Computed values

Q: What does r2SCAN give for an H atom (neighbours Ga at 1.58 Å (which has 3 O); nearest O at 2.44 and 2.61 Å) at an O vacancy holding one H (charge 0; as H on metal; the missing O was bonded to 1 In, 2 Ga and 1 Zn; nearest metals Ga at 1.8 Å, In at 2.5 Å, Ga at 2.6 Å, Zn at 2.6 Å and Zn at 3.3 Å) in low-density non-crystalline InGaZnO<sub>4</sub> (mass density 5.53 g/cm³) (remark: not checked against measurements; a learned potential made the glass; it may ionize in a larger cell; this form is never the stable one in HSE06)?
A: The isotropic hyperfine constant A<sub>iso</sub> of ¹H is 14.3 MHz, the principal hyperfine parameter A<sub>ii</sub> of ¹H (smallest in magnitude) is 12.5 MHz, the A<sub>mid</sub>(¹H) (hyperfine principal value of intermediate magnitude) is 13.5 MHz and the ¹H A-tensor principal value (largest by absolute value) is 16.8 MHz.

Task: estimate the optB88-vdW//rev-vdW-DF2 result for CH<sub>3</sub>CCH* -> CH<sub>3</sub>CC* + H* on γ-TiAl(110) with Al termination (remark: not checked against measurements).
Answer: ΔE of reaction with adsorbates at infinite separation -0.33 eV

Q: What does r2SCAN+rVV10 give for the reaction O-H* + PH3 → O-PH2* + H2 on a-Al<sub>2</sub>O<sub>3</sub> with a surface OH coverage of 7.2 per nm² (1.11 nm² surface unit cell) (remark: one patch of a glass that a learned potential made; other bonds change too; the slab has a lower form)?
A: The P-O distance of the bond formed in the reaction, in the product geometry is 1.61 Å.

Q: What does r2SCAN give for N on O's site in amorphous In-Zn oxide (In:Zn = 1:5) (at an O site originally bonded to Zn at 1.93 Å, Zn at 1.99 Å, Zn at 2.04 Å, Zn at 2.07 Å) (remark: a learned potential made the glass; not checked against measurements, and a related check on crystals missed; a single hole may be bound too weakly; one site in one model; in a larger cell the conduction band may take its electrons)?
A: The trap depth E<sub>c</sub> − E<sub>t</sub> (+1/0) is 0.17 eV, the trap depth E<sub>c</sub> − E<sub>t</sub> (0/-1) is 0.10 eV, the trap level E<sub>t</sub> − E<sub>v</sub> (+1/0) is 0.68 eV and the trap level E<sub>t</sub> − E<sub>v</sub> (0/-1) is 0.76 eV.

Task: estimate the PBEsol on r2SCAN+rVV10 geometries result for an unsupported (001) nanosheet comprising 4 cationic layers of orthorhombic Pca21-ZrO<sub>2</sub> (bulk P ∥ c, 2 H<sub>2</sub>O/face taken up in a 27 Å² cell, P+ and P− faces as cut) (remark: not checked against measurements).
Answer: energy of the parent bulk crystal relative to the bulk monoclinic (P21/c) phase 52.3 meV per cation

Q: What does HSE06//r2SCAN+rVV10 give for the β-Si<sub>3</sub>N<sub>4</sub>(0001) surface with initial F and NH coverages of 6.0 and 6.0 nm⁻², respectively, after uptake of 4.0 HF per nm² (surface unit cell of 1.50 nm²) (remark: a rebuilt layer, which a real surface needn't reach)?
A: The valence band maximum of the slab's upper half relative to vacuum is -7.14 eV and the E<sub>CBM</sub> − E<sub>vac</sub> for the slab's top half is -1.19 eV.

Q: What does HSE06-D3(BJ)//r2SCAN+rVV10 give for bis(dimethylamino)dimethylsilane adsorbed on SiOCH, modeled as methylated amorphous SiO<sub>2</sub> with 2.8 Si-CH<sub>3</sub> and 1.4 OH per nm² (1.45 nm² surface unit cell) (remark: not checked against measurements; one patch of a glass that a learned potential made; the slab may have a lower form)?
A: The E<sub>ads</sub> of the molecule (negative = bound) is -0.95 eV.

Q: What does CCSD(T)//ωB97X-D3(BJ) give for the gas-phase ligand exchange Ni(CH2CHCH2)Cp + Al(CH3)3 → Ni(CH3)Cp + Al(CH2CHCH2)(CH3)2 (remark: not checked against measurements; a large T1 diagnostic)?
A: The ΔH<sub>r</sub>(T = 298 K) is 165.1 kJ mol⁻¹.